Computed values

CdAl4SbAs3Se (Pm) ((100) biaxial strain, ε_∥ = +2.25%, ε_⊥ = 0) was studied in r2SCAN, where its m_e* equals 0.11 m0.